According to LDA (VASP, on a learned potential's structure, mesh ang: 32), Ru (10-15) GB structure 2 with O_i at site 2 has a segregation energy per defect of -2.25 eV.

According to r2SCAN (VASP, on a learned potential's structure, cutoff ev: 450, mesh ang: 32), a Σ9(221) grain boundary in Cu with substitutional S at the loose site has a segregation energy per defect of -0.42 eV.

According to r²SCAN, the W Σ3(112) GB with interstitial H (site 1) and substitutional P (large-volume site) in a 3× supercell has a segregation energy per defect of -0.5 eV, a γ_GB of 0.4 J/m² and a grain boundary excess volume of 0.497 Å.

According to r2SCAN (VASP, on a learned potential's structure, cutoff ev: 450, mesh ang: 32, semicore: True), a Σ9(221) grain boundary in Mo with S at interstitial site 1 has a segregation energy per defect of -2.85 eV and a γ_GB of 0.77 J/m².